First-principles data

r²SCAN gives AlGeMn6 (space group P4/mmm, #123) a mean Bader basin volume (Mn) of 13.0 Å³, a mean Bader basin volume (Al) of 10.1 Å³ and a mean Bader basin volume (Ge) of 16.6 Å³.
r²SCAN predicts that NiPt5Sb (space group P4/mmm) has a mean Bader basin volume (Ni) of 10.1 Å³, a mean Bader basin volume (Pt) of 17.7 Å³ and a mean Bader basin volume (Sb) of 16.8 Å³.
r2SCAN+rVV10 gives Cs2US2Cl2 (space group I4/mmm) a mean Bader basin volume (Cs) of 38.6 Å³, a mean Bader basin volume (U) of 19.5 Å³, a mean Bader basin volume (S) of 31.4 Å³ and a mean Bader basin volume (Cl) of 36.7 Å³.
r²SCAN predicts that Ba3N3Np2O4 (space group P-1, #2) has a mean Bader basin volume (Ba) of 24.8 Å³, a mean Bader basin volume (Np) of 14.9 Å³, a mean Bader basin volume (O) of 15.4 Å³ and a mean Bader basin volume (N) of 14.7 Å³.
r2SCAN+U gives CoEuO3 perovskite a mean Bader basin volume (Eu) of 14.1 Å³, a mean Bader basin volume (Co) of 7.0 Å³ and a mean Bader basin volume (O) of 10.6 Å³.
r²SCAN gives CuNpS5Sr2 (space group Cmc21, #36) a mean Bader basin volume (Sr) of 18.8 Å³, a mean Bader basin volume (Cu) of 13.1 Å³, a mean Bader basin volume (Np) of 18.4 Å³ and a mean Bader basin volume (S) of 28.5 Å³.